r2SCAN+rVV10 run on RbHSe in R3m finished: change of the mean refractive index with pressure = 41.87 10⁻³ per GPa, largest acousto-optic figure of merit for longitudinal sound = 46.01 10⁻¹⁵ s³/kg, largest Brillouin figure n⁷p²/ρv = 329.2 10⁻⁹ m² s/kg
r2SCAN+rVV10 run on Pt2In3 in P-3m1 finished: density = 12.29 g/cm³, energy above competing phases = 0 meV/atom, cohesive energy = 4.63 eV/atom, states at Fermi level = 0.20 per eV per atom
DFT (r2SCAN) run on Mn3RuN in Pm-3m finished: volume = 12 Å³ per atom
r2SCAN+rVV10 run on rhombohedral Zn3B7O13Cl boracite finished: net magnetic moment = 0.0 μB per atom
DFT (r2SCAN) run on YSiB in Imma finished: net magnetic moment = 0.0 μB per atom
DFT (r2SCAN) run on 211 MAX phase Zr2AlC finished: volume = 17 Å³ per atom
r2SCAN+rVV10 run on Sc3SnB in Pm-3m finished: density = 4.41 g/cm³, energy above competing phases = -3 meV/atom, cohesive energy = 5.18 eV/atom, states at Fermi level = 0.24 per eV per atom
Boltzmann equation in PET-OMat, on a structure that the potential relaxed and DFT didn't run on CeThRh2Sb2 in P-4m2, temperature: 300 finished: mean lattice thermal conductivity at 300 K by the Boltzmann equation in a learned potential = 2.43 W/(m K), lattice thermal conductivity in its best direction at 300 K by the Boltzmann equation in a learned potential = 2.49 W/(m K), lattice thermal conductivity in its worst direction at 300 K by the Boltzmann equation in a learned potential = 2.30 W/(m K), ratio of the best direction's lattice thermal conductivity to the worst's at 300 K by the Boltzmann equation in a learned potential = 1.08, mean lattice thermal conductivity with one isotope of each element at 300 K by the Boltzmann equation in a learned potential = 2.43 W/(m K), mean width of the phonons, as a share of their frequency, at 300 K by the Boltzmann equation in a learned potential = 2.1 %